DFT results

ωB97M-V//r²SCAN+rVV10 gives benzaldehyde adsorbed on hydroxylated monoclinic ZrO2(-111), with 4.5 bridging OH per nm² (molecular adsorption, coverage 0.75 nm⁻²) (remark: not checked against measurements; a bond of the surface opens) a ΔE_ads (negative means binding) of -1.52 eV.
DD-PBE0 predicts that O interstitial in amorphous In-Ga-Zn-O (In:Ga:Zn = 2:1:2) (at a site where it rests at charge 0 as a peroxide ion, with O bonded to Ga at 1.88 Å, Zn at 2.01 Å, and O bonded to In at 2.12 Å, Zn at 2.16 Å, In at 2.50 Å, Fermi level at the conduction band minimum, against ½O2) (remark: a learned potential made the glass; not checked against measurements, and a related check on crystals missed; a single hole may be bound too weakly; one site in one model) has an E_form, charge state -1 of 0.24 eV.
RPBE//r²SCAN+rVV10 predicts that the reaction 1/2 F2(g) → F(surface) on initially bare Mo(110), after adsorbing 7.2 F per nm² (0.84 nm² cell) (remark: r2SCAN+rVV10 missed its lab check) has a ΔEr averaged over coverage from 0 to this value of -3.69 eV and a mean ΔE_rxn from 4.8 nm⁻² up to this coverage of -3.72 eV.
HSE06 gives a nearest-neighbor H_i–N_i pair in monoclinic HfO2 in P21/c, #14 (charge -1, spin 1/2, about C1 symmetry, nucleus: H with 1 N at 1.01 Å and 2 Hf at 2.45 to 2.51 Å, part of the defect, 1.01 Å from the atom with the most spin) (remark: this charge is never the stable one) a ¹H isotropic hyperfine coupling constant of -36.8 MHz, a T(¹H) (A∥ = A_iso + 2T) of 21.1 MHz, an atomic spin population (Voronoi partitioning) of 0.022 electrons, a spin-up minus spin-down s occupation in the atom's PAW sphere of -0.009 electrons and a l = 1 component of the spin population in the atom's PAW sphere of 0.005 electrons.
r²SCAN+rVV10 predicts that one Ir atom on free-standing graphene with a four-atom hole (one C and its three neighbours) whose 6 rim atoms each carry one H (remark: this method missed its lab check; a lower state that displaces an atom of the sheet isn't counted) has a maximum binding energy over all sites, relative to the free atom (positive = bound) of 3.05 eV, an energy of the Ir atom at its global minimum site, bulk Ir as reference of 4.53 eV and a lowest-energy-site energy with respect to an adatom on the pristine monolayer of -1.86 eV.
r²SCAN+rVV10 predicts that a shorted capacitor of monoclinic (P21/c) Hf0.5Zr0.5O2 (001) between Ti-ended TiN(111) electrodes (8 cation planes thick, ordered alloy, clamped to the polar phase's lattice, twofold axis a along the polar phase's long axis, rock-salt TiN strained to fit the film, abrupt single-domain model) (remark: not checked against measurements) has an out-of-plane polarization Pz of the film's central structure, evaluated at zero field with cubic fluorite as the reference of 0.1 μC cm⁻², an electric displacement at the centre of the film of 0.2 μC cm⁻² and an out-of-plane strain at the film center relative to bulk with the same in-plane lattice parameters of 1.2 %.
DD-RSH-CAM predicts that Br_Se in cristobalite-like GeSe2 in I-42d, #122 has a nearest-neighbour Br–Ge distance, charge state +1 of 2.51 Å, a Br displacement from the ideal lattice site, charge state +1 of 0.17 Å, a nearest-neighbour Br–Ge distance, charge state -1 of 2.30 Å and a Br displacement from the ideal lattice site, charge state -1 of 0.26 Å.
r²SCAN+rVV10 predicts that the reaction SiH3CH3(g) → SiH2CH3* + H* (dissociative adsorption; SiH2CH3 goes to the Si atom and H to the Ga atom) at the two atoms of one dimer (bare Si and bare Ga) on 2×1 reconstruction of the clean Si(001) surface (slab model with a 2.36 nm² lateral cell) (remark: this method missed its lab check on barriers; a lower path may exist) has a ΔE‡ (from the adsorbed state) of 0.68 eV, an ETS − E(separated reactants) of 0.14 eV, a ΔE‡_rev of 1.50 eV and an overall reaction barrier, maximum energy rise from any state to a subsequent state of 0.68 eV.
PBEsol on r²SCAN geometries predicts that an extra Li atom in borosilicate glass with four B to 15 Si (mean over the most stable site of each cell) (remark: not checked against measurements; the glass is a bond-switching model; charge or spin leaves the guest in some cells) has a (+/0) donor level above the valence band of 4.88 eV.
r²SCAN+rVV10 gives the etch step *PtCl2 + *Cl → PtCl3(g) (the Pt is an adatom, and takes Cl from the terrace) on Pt(111) whose terrace holds 5.6 Cl atoms per nm² (periodic surface cell, 1.07 nm² in area) (remark: its electronic state is in doubt) a ΔZPE‡ of -0.01 eV.
HISS gives an O vacancy near the Al2O3/As-terminated In0.5Ga0.5As(001) interface (1.0 Å into the amorphous Al2O3 from interface 1, the upper As-terminated (001) face of In0.5Ga0.5As against Al2O3, total charge 0, reaction: the O vacancy + H2 → 2 H on its cations) (remark: one path at one site in one model; not checked against measurements) an activation energy of the forward reaction of 0.70 eV.
transition-state theory on ωB97M-V//r²SCAN+rVV10 gives aniline adsorbed on a-SiO2 slab with 4.1 surface OH per nm² (1.45 nm² of surface per supercell) (remark: not checked against measurements; one patch of a glass that a learned potential made; the slab has a lower form) an activation energy of non-dissociative desorption at 250 °C (Arrhenius) of 1.06 eV, a lg(k_des/s⁻¹), molecular desorption, T = 150 °C of 4.7, a lg(k_des/s⁻¹), molecular desorption, T = 250 °C of 7.1, a lg(k_des/s⁻¹), molecular desorption, T = 350 °C of 8.7 and a lg(k_des/s⁻¹), molecular desorption, T = 450 °C of 9.9.